Computed values

When TiVH (space group P4/nmm) is calculated with r²SCAN, the energy of formation is -0.23 eV/atom.
We ran GGA-PBE on BaAg2Cd2 (space group I4/mmm) and found that its energy of formation is -0.24 eV/atom.
We ran r²SCAN on LaMnAl (space group Amm2) and found that its energy of formation is -0.23 eV/atom.
We ran GGA-PBEsol on Y2Ru3Al (space group P6_3/mmc) and found that its energy of formation is -0.40 eV/atom.
When Li2BaSn2N4 (space group C2/m) is calculated with r²SCAN, the energy of formation is -0.39 eV/atom.
When La2Bi2Th3O12 (space group I4/mmm) is calculated with r2SCAN+rVV10, the energy of formation is -3.34 eV/atom.
We ran r²SCAN on VMoO5 (space group P4/n) and found that its energy of formation is -2.32 eV/atom.
We ran r²SCAN on Tb2TeO6 (space group P-31m) and found that its energy of formation is -2.56 eV/atom.
We ran r²SCAN on KLaTi2O6 (space group R3) and found that its energy of formation is -3.31 eV/atom.
When (H3O)BeAsO4 (space group P1) is calculated with r²SCAN, the energy of formation is -1.50 eV/atom.
We ran r²SCAN on Nb3Re2RuGe3 (space group Ima2) and found that its energy of formation is -0.36 eV/atom.
We ran r2SCAN+rVV10 on IrTe2Cl (space group P2_1/c) and found that its energy of formation is -0.54 eV/atom.
We ran r2SCAN+rVV10 on TlVBr3 (space group P6_3/mmc) and found that its energy of formation is -1.15 eV/atom.
We ran r2SCAN+U on CsPb2FeO6 (space group Pm) and found that its energy of formation is -1.31 eV/atom.
We ran r2SCAN+rVV10 on Gd2Cu4GeSi3 (space group P4mm) and found that its energy of formation is -0.61 eV/atom.
We ran r²SCAN on Li4Ni2CoAlO8 (space group P-1) and found that its energy of formation is -1.88 eV/atom.
We ran r2SCAN+rVV10 on RbLa2Br5 (space group I4/mcm) and found that its energy of formation is -2.03 eV/atom.
When CuGaSi2P4 (space group I-4) is calculated with r2SCAN+rVV10, the energy of formation is -0.35 eV/atom.
When MgCo2Ni2Ga3 (space group P4/nmm) is calculated with r²SCAN, the energy of formation is -0.24 eV/atom.
We ran r²SCAN on BaFe2O2S2 (space group C2/m) and found that its energy of formation is -1.59 eV/atom.
When CrVS3 (space group P6_322) is calculated with r²SCAN, the energy of formation is -1.08 eV/atom.
When MgB2C4 (space group Cmcm) is calculated with r²SCAN, the energy of formation is 0.34 eV/atom.
We ran r²SCAN on TiFe2NiSi3 (space group C2/m) and found that its energy of formation is -0.27 eV/atom.
We ran r2SCAN+rVV10 on LiTlPo (space group Pnma) and found that its energy of formation is -0.61 eV/atom.